compound & symmetry & system & method & remark & result \\
\hline
h-boron nitride & P6$_3$/mmc & $\mathrm{Be_{B}}$-$\mathrm{H_{i}}$ complex, expt. lattice, q = 0, sym. Cs & RPBE & - & H-N bond distance at the defect site 1.033 Å; H···N distance from the defect H atom to the nearest acceptor it points toward 2.35 Å \\
diamond-cubic germanium & Fd$\bar{3}$m & $\mathrm{C_{Ge}}$-$\mathrm{F_{i}}$ complex, at the measured lattice, charge +1, Cs symmetry, atom: the defect's C, with 4 Ge as neighbours & DFT-r2SCAN & - & highest local vibrational mode (LVM) frequency with only this atom allowed to move 566 cm^-1; Einstein wavenumber along the intermediate principal axis (all other atoms fixed) 522 cm^-1; Einstein-oscillator wavenumber ν̃_E for one atom vibrating along its axis of smallest force constant in an otherwise rigid lattice 476 cm^-1 \\
Ag substitution for Ti at the (113) TB of C54 TiSi$_2$ & - & substituting on the most open Ti site, one solute atom per 0.72 nm², with a the shortest axis and c the longest & DFT-r2SCAN & not checked against measurements & energy of the segregated solute minus that of the solute on a substitutional site in bulk TiSi$_2$ -0.95 eV \\
Si4O5N2 on Si(001) & - & N vacancy (charge +1; 0.4 Å into the amorphous Si4O5N2 from the interface; nearest its centre are O at 0.1 Å, Si at 1.6 Å and Si at 1.8 Å) in a stack & PBEsol on HSE06 geometries & atoms' shifts narrowly missed their lab check; one small model of the interface; atoms move off their sites & initial-state O 1s BE with the defect minus that without it, for one atom 0.1 Å from the defect center 2.17 eV; initial-state Si 2p BE with the defect minus that without it, for one atom 1.6 Å from the defect center 1.27 eV; initial-state Si 2p BE with the defect minus that without it, for one atom 1.8 Å from the defect center 1.23 eV; initial-state Si 2p BE with the defect minus that without it, for one atom 1.9 Å from the defect center 1.08 eV; initial-state N 1s BE with the defect minus that without it, for one atom 2.4 Å from the defect center 0.82 eV; initial-state N 1s BE with the defect minus that without it, for one atom 2.6 Å from the defect center 0.69 eV \\
gaseous Nb(O)H3 & - & name: trihydridooxoniobium & binary-encounter-Bethe (BEB) theory on G0W0 levels//ωB97X-D3(BJ) & not checked against measurements & Maxwellian EII rate coefficient at kT_e = 2 eV 1.4e-16 m³/s; Maxwellian EII rate coefficient at kT_e = 3 eV 1.4e-15 m³/s; Maxwellian EII rate coefficient at kT_e = 5 eV 1e-14 m³/s; Maxwellian EII rate coefficient at kT_e = 10 eV 5.5e-14 m³/s \\
aq. ClO⁻ oxidation of SiH$_2$(OH)-SiH$_3$ (Si-Si bond, Si cluster model) & - & 3 additional explicit water molecules, 1 M etchant, single-step oxidation & DLPNO-CCSD(T)/CBS//B3LYP-D4 plus ωB97M-V/SMD solvation & this method missed its lab check; only the oxidant's O transfer was searched, and its Cl transfer may be much faster & effective activation Gibbs energy at 25 °C (maximum rise above the lowest preceding minimum, reactants included) 41.6 kJ/mol; log10 of the reaction rate per bond in 1/s from the Eyring equation at 25 °C with 1 M etchant 5.5 \\
gaseous MoCl5(OH) & - & name: pentachloro(hydroxo)molybdenum & ωB97M-V//ωB97X-D3(BJ) & not checked against measurements & EA_v 4.62 eV; AEA 4.93 eV \\
GaAs(110), with one OH on each top Ga and one H on each top As & - & band of the torsion of OH bonded to Ga (the highest in wavenumber of 3 such; one mode per cell) at the reacting site after the step O-H* + MoO2Cl2 → O-MoO2Cl* + HCl, 1.4 nm² cell & r2SCAN+rVV10 & the product may have lower forms & harmonic vibrational frequency 496 cm^-1; harmonic frequency with H replaced by D 354 cm^-1 \\
amorphous multicomponent oxide with In, Ga and Zn cations in a mole ratio of 1:3:2 & - & O atom (bonded to 3 Ga; to 3 Ga and 1 Zn without the defect; 2.28 Å from the defect) at an O vacancy (charge 0; the missing O was bonded to 1 In, 2 Ga and 1 Zn; nearest metals In at 1.6 Å, Ga at 2.0 Å, Zn at 2.1 Å, Ga at 2.2 Å and Zn at 3.6 Å) & LAK on r2SCAN geometries & such values missed their lab check; a learned potential made the glass & nuclear quadrupole coupling constant C_Q of ¹⁷O 3.64 MHz \\
gaseous Ge(hmds)(OH) & - & name: (bis(trimethylsilyl)amido)(hydroxo)germanium & ωB97X-D3(BJ) & - & d(Ge–N) 1.838 Å; d(Ge–O) 1.809 Å; θ(N–Ge–O) 98 deg \\
H interstitial near the SiO$_2$/4H-SiC(11$\bar{2}$0) interface & - & depth 6.8 Å in 4H-SiC (interface 1), coordination 1C+1Si for q = +1, 4Si for q = -1 & HISS & one site in one model; a metastable level in HSE06; the same calculation in HSE06 missed its lab check & ε(+1/0) − E$_{VBM}$, 4H-SiC 2.80 eV \\
wurtzite gallium mononitride & - & $\mathrm{F_{N}}$-$\mathrm{Zn_{Ga}}$ complex, charge +1, atom: N with 3 Ga at 1.91 to 1.93 Å and 1 Zn at 1.95 Å, 1.9 Å from the defect & HSE06 ΔSCF on r2SCAN geometries & such values missed their lab check & N 1s XPS chemical shift relative to the defect-free host 0.03 eV \\
luzonite Ga3AlAs4 & P-43m & O on As's site, an ordered alloy, with the pure elements as reservoirs & rev-vdW-DF2 with HSE06 band edges & not checked against measurements & defect formation energy E^f for a mid-gap Fermi level -1.20 eV; stable charge state q at midgap E$_F$ 1 e \\
water-induced Si–O bond scission in aqueous SiF$_3$-OSiH$_3$ (a molecular model of SiO$_2$) & - & associative pathway in pure water, 2 extra explicit H2O & ωB97M-V/SMD//B3LYP-D4 & this method missed its lab check & effective activation Gibbs energy at 25 °C (maximum rise above the lowest preceding minimum, reactants included) 31.9 kJ/mol; log10 of the pseudo-first-order Eyring rate constant per bond in s⁻¹ at 25 °C in pure water 7.2 \\
amorphous Ga2O3 & - & Ga atom (neighbours O at 1.84, 1.85, 1.90 and 1.92 Å; nearest metal Ga at 2.95 Å; 1.72 Å from the defect) at an O vacancy (charge +2; the missing O was bonded to 3 Ga; nearest metals Ga at 1.7 Å, Ga at 2.1 Å, Ga at 2.8 Å, Ga at 3.1 Å and Ga at 3.6 Å) & DFT-r2SCAN & such values missed their lab check; a learned potential made the glass; includes a lasting rearrangement of the glass & quadrupole interaction constant C_Q of the ⁷¹Ga nucleus 17.5 MHz; quadrupolar asymmetry parameter η$_Q$ 0.71 \\
baddeleyite-type hafnium(IV) oxide & - & $\mathrm{S_{O}}$-$\mathrm{H_{i}}$ complex, O site surrounded by 3 Hf atoms averaging 2.08 Å away, m$_{tot}$(q = +2) = 1 μB, m$_{tot}$(q = +1) = 0 μB & HISS & it has rearranged away from the named sites; one charge is never the lowest (negative U); such values missed their lab check & vertical PL energy, conduction band electron captured by the defect at q = +2 3.16 eV; vertical optical ionization energy, electron to the conduction band, initial charge state +1 5.95 eV \\